Simulation summary

magnesium cadmium beryllium sulfide MgCdBe₂S₄ (space group P3m1, No. 156) by HSE06 → elastic stiffness c33 174.8 GPa, elastic stiffness c44 16.32 GPa, ν_VRH 0.338, polycrystalline longitudinal sound velocity 5.824 km/s, transverse sound velocity vt of the polycrystalline aggregate 2.878 km/s, Debye temperature from elastic wave velocities 361.3 K
niobium chromium aluminum carbide Nb₃CrAl₂C₂ (space group P3m1, No. 156) by PBEsol → elastic stiffness c33 304.2 GPa, elastic stiffness c44 147.7 GPa, ν_VRH 0.231, polycrystalline longitudinal sound velocity 7.450 km/s, transverse sound velocity vt of the polycrystalline aggregate 4.407 km/s, Debye temperature from elastic wave velocities 610.9 K
Sc-Pd-In compound Sc₄Pd₃In (space group R3̄m, No. 166) by r2SCAN → elastic stiffness c33 171.5 GPa, elastic stiffness c44 34.69 GPa, ν_VRH 0.344, polycrystalline longitudinal sound velocity 4.824 km/s, transverse sound velocity vt of the polycrystalline aggregate 2.350 km/s, Debye temperature from elastic wave velocities 294.6 K
Ni2Cu2InSn (space group P-6m2) by PBEsol → elastic stiffness c33 280.7 GPa, elastic stiffness c44 27.88 GPa, ν_VRH 0.419
Fe-Pd-Cu compound FePdCu₂ (space group I4̄m2, No. 119) by PBEsol → elastic stiffness c33 236.4 GPa, elastic stiffness c44 91.55 GPa, ν_VRH 0.347, polycrystalline longitudinal sound velocity 5.176 km/s, transverse sound velocity vt of the polycrystalline aggregate 2.503 km/s, Debye temperature from elastic wave velocities 362.8 K
vanadium gold aluminum carbide V₄AuAlC₂ (space group P6̄m2, No. 187) by HSE06 → elastic stiffness c33 343.5 GPa, elastic stiffness c44 109.8 GPa, ν_VRH 0.254, polycrystalline longitudinal sound velocity 6.796 km/s, transverse sound velocity vt of the polycrystalline aggregate 3.904 km/s, Debye temperature from elastic wave velocities 565.3 K
cobalt platinum palladium silicide Co₂PtPdSi₂ (space group P4̄m2, No. 115) by PBEsol → elastic stiffness c33 350.4 GPa, elastic stiffness c44 57.23 GPa, ν_VRH 0.342, polycrystalline longitudinal sound velocity 5.583 km/s, transverse sound velocity vt of the polycrystalline aggregate 2.738 km/s, Debye temperature from elastic wave velocities 384.9 K
nickel tungsten phosphide NiWP₂ (space group P6₃/mmc, No. 194) by r2SCAN → elastic stiffness c33 378.1 GPa, elastic stiffness c44 151.6 GPa, ν_VRH 0.250, polycrystalline longitudinal sound velocity 6.254 km/s, transverse sound velocity vt of the polycrystalline aggregate 3.610 km/s, Debye temperature from elastic wave velocities 502.0 K
LiAuAl2Se4 (space group I-42m) by BLYP → elastic stiffness c33 58.84 GPa, elastic stiffness c44 22.27 GPa, ν_VRH 0.304, polycrystalline longitudinal sound velocity 3.847 km/s, transverse sound velocity vt of the polycrystalline aggregate 2.041 km/s, Debye temperature from elastic wave velocities 229.6 K
NaScSe2 (space group P63/mmc), on the lattice of NaScS2 by PBEsol → elastic stiffness c33 129.2 GPa, elastic stiffness c44 36.59 GPa, ν_VRH 0.305, polycrystalline longitudinal sound velocity 5.290 km/s, transverse sound velocity vt of the polycrystalline aggregate 2.804 km/s, Debye temperature from elastic wave velocities 344.5 K
tin lanthanum tantalum oxide Sn₂LaTaO₆ (space group R3̄, No. 148) by HSE06 → elastic stiffness c33 96.17 GPa, elastic stiffness c44 53.68 GPa, ν_VRH 0.296, polycrystalline longitudinal sound velocity 3.863 km/s, transverse sound velocity vt of the polycrystalline aggregate 2.079 km/s, Debye temperature from elastic wave velocities 277.6 K
nickel indium phosphide Ni₅InP (space group P4/mmm, No. 123) by PBEsol → elastic stiffness c33 301.7 GPa, elastic stiffness c44 81.27 GPa, ν_VRH 0.314, polycrystalline longitudinal sound velocity 5.918 km/s, transverse sound velocity vt of the polycrystalline aggregate 3.081 km/s, Debye temperature from elastic wave velocities 448.1 K
Mg-Co-Al compound Mg₂CoAl (space group P6₃/mmc, No. 194) by HSE06 → elastic stiffness c33 88.27 GPa, elastic stiffness c44 40.93 GPa, ν_VRH 0.328, polycrystalline longitudinal sound velocity 5.934 km/s, transverse sound velocity vt of the polycrystalline aggregate 3.004 km/s, Debye temperature from elastic wave velocities 395.2 K
Mn-Pd compound MnPd₇ (space group R3̄m, No. 166) by PBEsol → elastic stiffness c33 313.7 GPa, elastic stiffness c44 56.26 GPa, largest local spin magnetic moment μ_spin 4.041 μ_B, ν_VRH 0.353, polycrystalline longitudinal sound velocity 4.920 km/s, transverse sound velocity vt of the polycrystalline aggregate 2.343 km/s
Zn-In-Bi compound Zn₂InBi₂ (space group I4/mmm, No. 139) by PBEsol → elastic stiffness c33 53.83 GPa, elastic stiffness c44 20.10 GPa, ν_VRH 0.374, polycrystalline longitudinal sound velocity 2.489 km/s, transverse sound velocity vt of the polycrystalline aggregate 1.117 km/s, Debye temperature from elastic wave velocities 128.0 K
tin (space group P6₃/mmc, No. 194) by PBEsol → elastic stiffness c33 82.87 GPa, elastic stiffness c44 19.16 GPa, ν_VRH 0.275, Vickers hardness HV from an empirical formula 3.383 GPa, polycrystalline longitudinal sound velocity 3.571 km/s, transverse sound velocity vt of the polycrystalline aggregate 1.990 km/s; vs measured: Sn (I41/amd): Knoop hardness = 6.8 kgf/mm² (10 g load, mechanically polished), transverse speed of sound = 1670 m/s, or 1.67 km/s (298 K, rolled); Sn (phase not stated): longitudinal speed of sound = 3.32 km/s (plate (bulk) velocity); Sn (tetragonal, I41/amd): Poisson's ratio = 0.33 (298 K)
Ca₃PBrCl₂ (space group P4/mmm, No. 123) by BEEF-vdW → elastic stiffness c33 90.39 GPa, elastic stiffness c44 21.12 GPa, ν_VRH 0.219, polycrystalline longitudinal sound velocity 5.302 km/s, transverse sound velocity vt of the polycrystalline aggregate 3.179 km/s, Debye temperature from elastic wave velocities 344.6 K
Y-Ru-Sn compound Y₃Ru₂Sn (space group P4/mmm, No. 123) by r2SCAN → elastic stiffness c33 103.5 GPa, elastic stiffness c44 40.17 GPa, ν_VRH 0.329, polycrystalline longitudinal sound velocity 4.380 km/s, transverse sound velocity vt of the polycrystalline aggregate 2.212 km/s, Debye temperature from elastic wave velocities 264.1 K
calcium lead sulfide CaPb₂S₃ (space group P3̄m1, No. 164), on the lattice of CaSn2S3 by HSE06 → elastic stiffness c33 105.3 GPa, elastic stiffness c44 54.95 GPa, ν_VRH 0.276, polycrystalline longitudinal sound velocity 4.379 km/s, transverse sound velocity vt of the polycrystalline aggregate 2.435 km/s, Debye temperature from elastic wave velocities 278.2 K
Rh-Ti-Al compound RhTi₄Al₅ (space group P4/mmm, No. 123) by PBEsol → elastic stiffness c33 168.0 GPa, elastic stiffness c44 119.3 GPa, ν_VRH 0.257, polycrystalline longitudinal sound velocity 7.046 km/s, transverse sound velocity vt of the polycrystalline aggregate 4.029 km/s, Debye temperature from elastic wave velocities 536.3 K
α-AgGaO2 (space group R-3m) by LDA → elastic stiffness c33 479.3 GPa, elastic stiffness c44 18.34 GPa, ν_VRH 0.357
Rh-Pd-In compound RhPdIn₂ (space group P4/mmm, No. 123), started as P4/mmm (form 1) by PBEsol → elastic stiffness c33 169.4 GPa, elastic stiffness c44 73.06 GPa, ν_VRH 0.391, polycrystalline longitudinal sound velocity 4.340 km/s, transverse sound velocity vt of the polycrystalline aggregate 1.833 km/s, Debye temperature from elastic wave velocities 241.6 K
RuNi3Al4 (space group P4/mmm) by r2SCAN → elastic stiffness c33 271.6 GPa, elastic stiffness c44 135.0 GPa, ν_VRH 0.268, polycrystalline longitudinal sound velocity 7.026 km/s, transverse sound velocity vt of the polycrystalline aggregate 3.953 km/s, Debye temperature from elastic wave velocities 569.6 K
scandium titanium tin nitride ScTiSnN (space group P3̄m1, No. 164) by PBEsol → elastic stiffness c33 257.5 GPa, elastic stiffness c44 85.39 GPa, ν_VRH 0.233, polycrystalline longitudinal sound velocity 6.366 km/s, transverse sound velocity vt of the polycrystalline aggregate 3.757 km/s, Debye temperature from elastic wave velocities 499.4 K